| compound | space group | functional | result |
|---|---|---|---|
| Lu2IrPd | No. 225 | r2SCAN | phonon-limited resistivity at room temperature along the most conductive direction (r2SCAN) 5.75 micro-ohm cm; maximum-to-minimum directional resistivity ratio from the r²SCAN functional 1; electrical resistivity due to phonon scattering at 77 K, calculated with Ziman's formula and the r2SCAN functional 1.18 micro-ohm cm; temperature coefficient of the phonon-limited resistivity at room temperature in r2SCAN 0.345 % per K; Drude momentum relaxation time at room temperature calculated with r²SCAN 24.3 fs; Drude plasma frequency calculated with r2SCAN 5.92 eV |
| Ti3GeN2 | No. 160 | r2SCAN | ρ(300 K) 48 micro-ohm cm |